HZO (HfZrO4) (Pc, No. 7) was studied in DFT (PBEsol), where its formation energy per atom equals -3.6 eV atom⁻¹.
sodium yttrium sulfide (NaYS2) (R-3m, No. 166) was studied in DFT (PBE) (remark: doubtful: it includes the strain energy of another functional's geometry), where its formation energy per atom equals -1.9 eV atom⁻¹.
Within DFT-LDA, MoTe4W (Pmn2_1, No. 31) (remark: doubtful: it includes the strain energy of another functional's geometry) is found to have a formation energy per atom of -0.2 eV atom⁻¹.
Within DFT (PBEsol), In2Al2As3Sb (Amm2) is found to have a formation energy per atom of -0.2 eV atom⁻¹.
C2HfTa (P4/mmm, No. 123) was studied in DFT (PBEsol), where its formation energy per atom equals -0.9 eV atom⁻¹.
Within DFT (PBEsol), hexagonal niobium disilicide (remark: doubtful: it includes the strain energy of another functional's geometry) is found to have a formation energy per atom of -0.7 eV atom⁻¹. Experimentally, NbSi2 (P6222) has a formation enthalpy of -32.1 kcal/mol, or -0.464 eV/atom (298 K).
Within DFT (PBE), Al6As5P (P31m, No. 157) is found to have a formation energy per atom of -0.5 eV atom⁻¹.
Within LAK, MoSi8W3 (P2/m, No. 10) (remark: doubtful: it includes the strain energy of another functional's geometry) is found to have a formation energy per atom of -0.2 eV atom⁻¹.